Simulation summary

Compound; Symmetry; Theory; Colour CIELAB (L*); Colour CIELAB (a*); Colour CIELAB (b*); Colour CIELAB (C*)
SrNiRhCu; R3m; r2SCAN; 80; -2; 4; 4
WPd6Zn; P4/mmm, #123; r2SCAN; 84; -1; -1; 2
Ca2PdPt4Sn3; P-4m2; r2SCAN; 79; 1; 10; 10
Mg3Ir4Al; P4/mmm; r2SCAN; 76; 4; 1; 4
Mn2FeSi; Pmmm, #47; r2SCAN; 81; -2; 4; 5
Ba2Pt6GaSn; C2/m, #12; r2SCAN; 77; 2; -2; 3
Sr2Mg15In2; R-3m, #166; r2SCAN; 92; 0.00; 0.00; 0.00
Sr3Ni3Cu; Cmcm; r2SCAN; 76; 2; 2; 2